Simulation summary

[r2SCAN meta-GGA] Mg5RhPd5Pb (P4/mmm): net spin moment = 0.00 μB/atom
[r2SCAN+rVV10] RhAlBr2Cl4 (P-1): bulk elastic modulus = 15 GPa
[r2SCAN meta-GGA] Ga3Ru2Mn (P-3m1): modulus of rigidity = 76 GPa, Young's modulus = 200 GPa
[vdW-DF-cx] Bi2BaO6 (P-31m): formation enthalpy = -1.45 eV atom⁻¹